{"compound": "triclinic Sn₃Al₂SiO₁₁", "space_group": "P1", "method": "rVV10", "remark": "doubtful: the cell and its end members may not have kept one structure", "E_mix (ref. Al₂Si₄O₁₁ and Al₂Sn₄O₁₁, both P1̄) [meV/atom]": 181.9}